Computed values

LDA predicts that the neutral Ba vacancy (site 2 of 2) in trigonal Ba3NbTi2O9 [P-3m1] (30-atom simulation cell, with respect to the elemental phases) (remark: doubtful: it includes the strain energy of another functional's geometry) has a formation energy of 5.7 eV. r2SCAN+D3(BJ) predicts that a neutral Hg interstitial in HgSe [Pnma] (32-atom cell, Hg-rich) has a formation energy of 1.3 eV. optB88-vdW predicts that the neutral S self-interstitial in orthorhombic CuBiHfS4 [Imma] (28-atom simulation cell, with respect to the elemental phases) (remark: doubtful: it includes the strain energy of another functional's geometry) has a formation energy of 1.2 eV. PET-MAD-S 1.6 (machine-learned potential) predicts that the neutral S vacancy (site 2 of 3) in monoclinic Pb6S5Te [C2/m] (36-atom simulation cell, with respect to the elemental phases) has a formation energy of 2.8 eV.